Crystal, Space group, experiment, Functional, Result
ZrNb2C3, No. 164, -, DFT-r2SCAN, theoretical density 7.33 g cm⁻³; energy above the lowest-energy combination of other phases 29 meV per atom; cohesive energy E_c 7.64 eV atom⁻¹; DOS(E_F) 0.30 per eV per atom
AgNi4F12, No. 48, -, DFT-r2SCAN, theoretical density 4.54 g cm⁻³; energy above the lowest-energy combination of other phases 29 meV per atom; cohesive energy E_c 3.80 eV atom⁻¹
KW3Te3, No. 176, -, r²SCAN+rVV10, theoretical density 8.69 g cm⁻³; energy above the lowest-energy combination of other phases -32 meV per atom; cohesive energy E_c 5.18 eV atom⁻¹; DOS(E_F) 0.16 per eV per atom
Pb4Bi3Fe2Cr3O16, No. 8, -, r²SCAN+U, theoretical density 7.82 g cm⁻³; energy above the lowest-energy combination of other phases 89 meV per atom
ordered Mg0.5Zn0.5CoIn2, No. 58, -, DFT-r2SCAN, theoretical density 7.24 g cm⁻³; cohesive energy E_c 2.83 eV atom⁻¹; DOS(E_F) 0.299 per eV per atom
PbGe5O12, P-31m, -, DFT-r2SCAN, theoretical density 7.08 g cm⁻³; energy above the lowest-energy combination of other phases 64 meV per atom; cohesive energy E_c 4.75 eV atom⁻¹
NiPt2O6, No. 15, -, r²SCAN+U, theoretical density 8.02 g cm⁻³; energy above the lowest-energy combination of other phases 101 meV per atom
W2Re2CN, No. 187, -, DFT-r2SCAN, theoretical density 17.97 g cm⁻³; energy above the lowest-energy combination of other phases 41 meV per atom; cohesive energy E_c 7.42 eV atom⁻¹; DOS(E_F) 0.31 per eV per atom
CoAuO2, No. 194, -, r²SCAN+U, theoretical density 10.88 g cm⁻³; energy above the lowest-energy combination of other phases -37 meV per atom
AlBS3, Cc, -, DFT-r2SCAN, theoretical density 2.27 g cm⁻³; energy above the lowest-energy combination of other phases 104 meV per atom; cohesive energy E_c 4.50 eV atom⁻¹
Sc6C2O2N, No. 164, -, DFT-r2SCAN, theoretical density 3.90 g cm⁻³; energy above the lowest-energy combination of other phases 30 meV per atom; cohesive energy E_c 6.47 eV atom⁻¹; DOS(E_F) 0.30 per eV per atom
potarite (PdHg), P4/mmm, "density = 15.09 g/cm³ (potarite, calculated from cell, X-ray)", DFT-r2SCAN, theoretical density 14.55 g cm⁻³; energy above the lowest-energy combination of other phases -23 meV per atom; cohesive energy E_c 2.50 eV atom⁻¹; DOS(E_F) 0.25 per eV per atom
MgCu2HgSn2, P-4m2, -, DFT-r2SCAN, theoretical density 8.04 g cm⁻³; energy above the lowest-energy combination of other phases 66 meV per atom; cohesive energy E_c 2.78 eV atom⁻¹; DOS(E_F) 0.32 per eV per atom
CaDy2Ta2WN6, No. 20, -, DFT-r2SCAN, theoretical density 11.70 g cm⁻³
Ba3LaV2Mo2O12, No. 224, -, DFT-r2SCAN, theoretical density 6.75 g cm⁻³; energy above the lowest-energy combination of other phases 50 meV per atom; cohesive energy E_c 6.12 eV atom⁻¹; DOS(E_F) 0.23 per eV per atom
Al2TiO5, No. 2, Al2TiO5 (Cmcm): density = 3.7 g/cm³, DFT-r2SCAN, theoretical density 3.72 g cm⁻³; energy above the lowest-energy combination of other phases 62 meV per atom; cohesive energy E_c 6.51 eV atom⁻¹
Cu2GaAlSe4, Pc, -, DFT-r2SCAN, theoretical density 5.15 g cm⁻³; energy above the lowest-energy combination of other phases 9 meV per atom; cohesive energy E_c 3.70 eV atom⁻¹
HgSbAs, No. 160, -, r²SCAN+rVV10, theoretical density 7.66 g cm⁻³; energy above the lowest-energy combination of other phases 75 meV per atom; cohesive energy E_c 2.13 eV atom⁻¹; DOS(E_F) 0.18 per eV per atom
Ga3GeAs3, R3, -, DFT-r2SCAN, theoretical density 5.26 g cm⁻³; energy above the lowest-energy combination of other phases 40 meV per atom
W2O3, No. 167, -, r²SCAN+U, theoretical density 11.84 g cm⁻³
Cr2GaB, No. 194, -, DFT-r2SCAN, theoretical density 6.66 g cm⁻³; energy above the lowest-energy combination of other phases 289 meV per atom; cohesive energy E_c 3.99 eV atom⁻¹; DOS(E_F) 0.64 per eV per atom
Li2MoO4, No. 227, Li2MoO4 (R-3): density = 3.03 g/cm³ (single crystal), DFT-PBEsol, theoretical density 3.90 g cm⁻³; energy above the lowest-energy combination of other phases 15 meV per atom
Ba3Ge4Si2, No. 157, -, DFT-r2SCAN, theoretical density 5.15 g cm⁻³; energy above the lowest-energy combination of other phases 41 meV per atom; cohesive energy E_c 3.97 eV atom⁻¹; DOS(E_F) 0.14 per eV per atom
Nb3ZnH, No. 131, -, DFT-r2SCAN, theoretical density 7.97 g cm⁻³; energy above the lowest-energy combination of other phases 125 meV per atom; cohesive energy E_c 4.69 eV atom⁻¹; DOS(E_F) 1.23 per eV per atom
Mg3Hf2N4, No. 166, -, DFT-PBEsol, theoretical density 7.28 g cm⁻³; energy above the lowest-energy combination of other phases 49 meV per atom; DOS(E_F) 0.14 per eV per atom
Ta4W3Sn, Im-3m, -, r²SCAN+rVV10, theoretical density 16.81 g cm⁻³; energy above the lowest-energy combination of other phases 80 meV per atom; cohesive energy E_c 7.79 eV atom⁻¹; DOS(E_F) 0.27 per eV per atom
HfNbC2, No. 194, -, DFT-r2SCAN, theoretical density 10.22 g cm⁻³; energy above the lowest-energy combination of other phases 92 meV per atom; cohesive energy E_c 7.79 eV atom⁻¹; DOS(E_F) 0.29 per eV per atom
KBeHCl2, No. 62, -, DFT-r2SCAN, theoretical density 1.72 g cm⁻³; energy above the lowest-energy combination of other phases 28 meV per atom; cohesive energy E_c 3.34 eV atom⁻¹
ordered Ga0.5Al0.5SiSe, No. 164, -, r²SCAN+D4, theoretical density 3.69 g cm⁻³; energy above the lowest-energy combination of other phases 17 meV per atom
Sc5GeS4, No. 87, -, DFT-r2SCAN, theoretical density 3.85 g cm⁻³; energy above the lowest-energy combination of other phases 5 meV per atom; cohesive energy E_c 5.49 eV atom⁻¹; DOS(E_F) 0.41 per eV per atom
Cs3InBiAs, No. 46, -, r²SCAN+rVV10, theoretical density 5.01 g cm⁻³; energy above the lowest-energy combination of other phases 35 meV per atom; cohesive energy E_c 2.34 eV atom⁻¹
InNb3Te2I6, No. 156, -, r²SCAN+rVV10, theoretical density 5.33 g cm⁻³; energy above the lowest-energy combination of other phases 137 meV per atom; cohesive energy E_c 3.55 eV atom⁻¹